Calculated properties

PBEsol ΔSCF on r²SCAN+rVV10 geometries gives a surface Rh atom (bonded to H and 9 Rh, and to C and Co of the adsorbate; 0.1 Å above the adsorbate-free surface's top heavy atom) beside reacted dicobalt hexacarbonyl tert-butylacetylene (split into C10H10Co2O4 (on Rh) and 2 × CO (on Rh)) on clean Rh(111) surface (coverage = 1.01/nm2) (remark: its lab check passed, but had no case like this; other products may be lower) a core-level Rh 3d5/2 binding energy (from the Fermi level, calibrated to one measured line) of 307.05 eV and a core-level Rh 3d5/2 binding-energy shift (relative to the substrate's own line) of -0.17 eV.